When the reaction Ru(PhEt)(chd)* → Ru(PhEt)* + chd* on Ru(0001) precovered with 1.3 PhEt per nm² (1.59 nm² cell, PhEt: ethylbenzene, chd: 1,3-cyclohexadiene) is calculated with harmonic transition-state theory on r²SCAN+rVV10//rev-vdW-DF2 (remark: the same calculation in rev-vdW-DF2 missed its lab check on clean surfaces' barriers; the path may rise further; any barrier to entering the layer is left out; only an estimate, as no saddle converged; may be too fast, as any rise to the separated fragments isn't counted), the log₁₀ of the reaction probability per gas-surface collision at 300 °C, without blocking by the layer is 0.0.

When HCOOH* → HCOO* + H* on Rh(111) precovered with 6.0 CO/nm² (lateral cell area: 1.01 nm²) is calculated with harmonic transition-state theory on optB88-vdW//rev-vdW-DF2 (remark: the same calculation in rev-vdW-DF2 missed its lab check on clean surfaces' barriers; any barrier to entering the layer is left out), the log₁₀ of the reaction probability per gas-surface collision at 300 °C, without blocking by the layer is 0.0.

We ran harmonic transition-state theory on rev-vdW-DF2 on the loss of one H atom from adsorbed AlHI2 to the Mo(110) surface, leaving AlI2* and H* (remark: this method missed its lab check on barriers; no saddle, as the path falls straight to the products; a reactant or product has no intact minimum; further bonds break past the saddle) and found that its reactive sticking coefficient at 300 °C (log10) is 0.0.

When the reaction SiH3N(CH3)2* → N(CH3)2* + SiH3* on Si-terminated tetragonal MoSi2(112) precovered with 12.1 O per nm² (1.24 nm² cell) is calculated with harmonic transition-state theory on r²SCAN+rVV10//rev-vdW-DF2 (remark: the same calculation in rev-vdW-DF2 missed its lab check on clean surfaces' barriers; the layer has a lower arrangement that the search missed; the surface itself rearranges; may include a further rebuilding of the surface; any barrier to entering the layer is left out; may be too fast, as any rise to the separated fragments isn't counted), the log₁₀ of the reaction probability per gas-surface collision at 300 °C, without blocking by the layer is -5.6.

We ran harmonic transition-state theory on rev-vdW-DF2 on the reaction Ir(EtCp)(cod)* → Ir(cyclo[C(CHCH3)CHCHCHCH])(cod)* + H* on Ir(111) precovered with 3.7 NH per nm² (1.61 nm² cell, cod: 1,5-cyclooctadiene) (remark: this method missed its lab check on clean surfaces' barriers; the search may have missed a lower arrangement of the layer; any barrier to entering the layer is left out; may be too fast, as any rise to the separated fragments isn't counted) and found that its log₁₀ of the reaction probability per gas-surface collision at 300 °C, without blocking by the layer is -3.3.

We ran harmonic transition-state theory on RPBE//rev-vdW-DF2 on the reaction Cu(hfac)2* → Cu(hfac)* + hfac* on Al-terminated θ-CuAl2(001) precovered with 1.1 hfac per nm² (1.83 nm² cell, hfac: hexafluoroacetylacetonate) (remark: the layer rearranges into a higher form than its reference, and a lower one may exist; only an estimate, as no saddle converged; may be too fast, as any rise to the separated fragments isn't counted) and found that its log₁₀ of the reaction probability per gas-surface collision at 300 °C, without blocking by the layer is 0.0.